Calculated properties

the surface reaction Al(N(CH3)2)F2(ads) → AlF2(ads) + N(CH3)2(ads) on RuAl(110), Al/Ru-terminated was studied in harmonic transition-state theory on rev-vdW-DF2 (remark: this method missed its lab check on barriers), where its log₁₀ of the forward rate constant kf (s⁻¹) at 200 °C equals 6.6, its log₁₀ of the forward rate constant kf (s⁻¹) at 300 °C equals 7.6, its log₁₀ of the forward rate constant kf (s⁻¹) at 400 °C equals 8.3, its log10(k_rev/s⁻¹) at 300 °C, per site at unit coverages equals 10.8 and its log10 of the reactive sticking coefficient at 300 °C equals 0.0.

Within LAK on r2SCAN geometries, an O atom (bonded to 3 In and 1 Zn at 2.05 to 2.29 Å) in a-In-Zn-O (cation ratio In:Zn = 1:5) (pristine structure from quench run 5) (remark: such values missed their lab check; a learned potential made the glass) is found to have a ¹⁷O quadrupole coupling constant (C_Q) of 2.12 MHz.

gaseous Ga(vinyl) (name: vinylgallium) was studied in binary-encounter-Bethe (BEB) theory on G0W0 levels//ωB97X-D3(BJ) (remark: not checked against measurements), where its ⟨σ_ion v⟩ for Maxwellian electrons at kT_e = 2 eV equals 5.8e-16 m³/s, its ⟨σ_ion v⟩ for Maxwellian electrons at kT_e = 3 eV equals 3.4e-15 m³/s, its ⟨σ_ion v⟩ for Maxwellian electrons at kT_e = 5 eV equals 1.7e-14 m³/s and its ⟨σ_ion v⟩ for Maxwellian electrons at kT_e = 10 eV equals 7.4e-14 m³/s.

Within r²SCAN, vacancy-mediated migration of Si in Al (space group Fm-3m) (on the Al sublattice, in a pair with one Al vacancy) is found to have a m_Si, lowest-energy state of 0 Bohr magnetons, a relaxation volume Ω_rel of the lowest-energy state of -6.7 Å³ and a nearest silicon-aluminum separation in the lowest-energy state of 2.77 angstrom.

A surface Ta atom (bonded to 5 N, and to Cl of the adsorbate; 0.6 Å below the adsorbate-free surface's top heavy atom; one of 2 alike) beside intact adsorbed BCl3 on bare, distorted (100) surface of cubic TaN (surface concentration Γ = 0.65 nm⁻²) was studied in PBEsol ΔSCF on r2SCAN+rVV10 geometries (remark: its lab check passed, but had no case like this; the thin slab distorts; the surface is metastable, as it has a lower form; the slab is probably too thin, so it may be 0.4 eV off; its calibration, in a metal, may not carry over; a bond of the surface opens), where its binding energy of the Ta 4f7/2 photoemission line (zero at the Fermi level, calibrated using one measured line) equals 23.71 eV.

Within rev-vdW-DF2, the O penetration TS at CoSi2(110) (Co/Si-terminated) (9.9 at./nm² of adsorbed O (8 per simulation cell), path linking the weakest-bound atom's most stable surface and subsurface (to 2.15 Å depth) sites, others as surface spectators) (remark: the saddle leads to a state with a displaced host atom) is found to have a magnitude of the largest host-atom displacement from all O in the simulation cell of 2.78 angstrom and an E_strain of the host lattice (whole cell, due to all O atoms) of 4.69 eV.

Within optB88-vdW//rev-vdW-DF2, the reaction Rh(C2H4)2(acac)* → Rh(C2H4)(acac)* + C2H4* on Rh(211) precovered with 7.9 NH per nm² (1.78 nm² cell, acac: acetylacetonate) (remark: the same calculation in rev-vdW-DF2 missed its lab check on clean surfaces' barriers; a lower path, on which other bonds change too, may exist) is found to have an activation energy (Ea) relative to the adsorbed reactant state of 1.69 eV and a transition-state energy referenced to the vapor-phase reactant of 0.23 eV.

A surface O atom (bonded to H and 2 Hf, and to Ta of the adsorbate; donating an H bond to O; 0.5 Å below the adsorbate-free surface's top heavy atom) beside the adsorbed product of the step O-H* + Ta(NMe2)5 → O-Ta(NMe2)4* + HNMe2 on hydroxylated monoclinic HfO2(001), with 7.6 bridging OH per nm² (coverage 0.95 per nm²) was studied in r2SCAN ΔSCF on r2SCAN+rVV10 geometries (remark: its lab check passed, but had no case like this; the product may have lower forms), where its O 1s BE (vs. E_vac of the adsorbate-free surface, one-point calibration to experiment) equals 536.75 eV, its O 1s core-level shift with respect to the substrate line equals 1.44 eV, its O 1s initial-state shift vs. the substrate line equals 0.78 eV and its O 1s core-level shift from the substrate line (final-state part only) equals 0.66 eV.

Within r2SCAN+rVV10, Zn0.67Mg0.33O in the NaCl (B1) structure containing 8.33% calcium on the metal sites (fully relaxed, single Zn28Mg16Ca4O48 SQS) (remark: not checked against measurements) is found to have a cell length a of 4.283 angstrom.

An In atom (bonded to 6 O; 3.43 Å from the defect) at interstitial H (charge +1; as a hydroxyl; nearest metals Ga at 2.4 Å, In at 2.6 Å, In at 2.7 Å, In at 2.8 Å and In at 3.1 Å) in a-In-Ga-O (cation ratio In:Ga = 3:1) was studied in HSE06 on r2SCAN geometries (remark: such values missed their lab check, which had only other elements; a learned potential made the glass), where its ¹¹⁵In C_Q equals 172 MHz.

Within LAK on r2SCAN geometries, an O atom (bonded to 2 Ga and 1 Zn; 3.00 Å from the defect) at an O vacancy (charge 0; the missing O was bonded to 3 Ga; nearest metals Ga at 1.4 Å, Ga at 2.2 Å, Ga at 2.8 Å, Zn at 3.3 Å and Ga at 3.3 Å) in a-Ga-Zn-O (cation ratio Ga:Zn = 2:1) (remark: such values missed their lab check; a learned potential made the glass) is found to have a ¹⁷O quadrupole coupling constant (C_Q) of 3.44 MHz.

Within HSE, S on O's site next to Zr on Si's site in α-quartz SiO2 (space group P3221) (net spin 1 μB at charge +1 and 0 μB at charge 0) (remark: it has rearranged away from the named sites; one vibration describes it poorly; such barriers missed their lab check, and real ones can be far lower) is found to have a classical hole-capture energy barrier from the crossing of the configuration-coordinate curves, initial charge 0 of 0.21 eV and a Marcus activation energy for hole capture by the defect in charge state 0 of 0.09 eV.